{"compound": "Mn2Ti3", "space_group": "I4/mmm, No. 139", "method": "r2SCAN", "shear modulus [GPa]": 38, "E [GPa]": 102}
{"compound": "chalcopyrite lithium gallium telluride", "space_group": "I-42d, No. 122", "method": "r2SCAN", "shear modulus [GPa]": 15, "E [GPa]": 38}
{"compound": "Zn2PtNi5", "space_group": "P-4m2, No. 115", "method": "r2SCAN", "shear modulus [GPa]": 78, "E [GPa]": 207}
{"compound": "SnCoTh", "space_group": "P-62m, No. 189", "method": "r2SCAN", "shear modulus [GPa]": 52, "E [GPa]": 137}
{"compound": "Co2TlSbO6", "space_group": "C2/m, No. 12", "method": "r2SCAN+rVV10", "shear modulus [GPa]": 34, "E [GPa]": 89}
{"compound": "sodium azide (NaN3)", "space_group": "C2/m, No. 12", "method": "r2SCAN", "shear modulus [GPa]": 10, "E [GPa]": 27}
{"compound": "Zr4MoBeSi2", "space_group": "I4/mcm", "method": "r2SCAN", "shear modulus [GPa]": 77, "E [GPa]": 195}
{"compound": "CuAl3O6", "space_group": "R3", "method": "PBE", "shear modulus [GPa]": 125, "E [GPa]": 314}
{"compound": "KNi2SbTe2", "space_group": "P63/mmc", "method": "r2SCAN", "shear modulus [GPa]": 31, "E [GPa]": 78}
{"compound": "cesium tetrafluoroaluminate (CsAlF4)", "space_group": "P-62m, No. 189", "method": "r2SCAN", "shear modulus [GPa]": 24, "E [GPa]": 61}
{"compound": "BiRhTm", "space_group": "P-62m, No. 189", "method": "r2SCAN", "shear modulus [GPa]": 44.6, "E [GPa]": 118}
{"compound": "Ga5Mn5Li2", "space_group": "P4/mmm, No. 123", "method": "r2SCAN", "shear modulus [GPa]": 30, "E [GPa]": 77}